Computed values

The (100) face of Th₂NSbO (space group I-4m2, no. 119) (10.0 Å thick) was studied in r²SCAN, where its workfunction equals 2.9 eV.

A film with its surfaces parallel to the (010) planes of HfAuN (~10 Å thick, indexed on the ordered crystal's axes) was studied in TM, where its workfunction equals 4.0 eV.

A (110) film of RhCo (about 9 Å thick ({100} on the underlying cubic axes), with Al for the outermost Co) was studied in PBEsol, where its workfunction equals 5.0 eV.

Within HSE12, a film with its surfaces parallel to the (100) planes of FeRh₂Ge (about 8 Å thick, orientation given in the ordered crystal's axes, with ruthenium in place of the outermost iron) (remark: doubtful) is found to have a workfunction of 4.6 eV.